Computed values

Formula  System  Functional  DOS within ~0.2 eV of EF [states/eV per atom]  Degree of spin polarisation around EF [%]  Largest local spin magnetic moment μ_spin [μ_B]
BaMnFeP2  thin (100)-oriented layer, about 8 Å thick, with Co for the outermost Mn  r2SCAN meta-GGA  0.388  15.28  2.658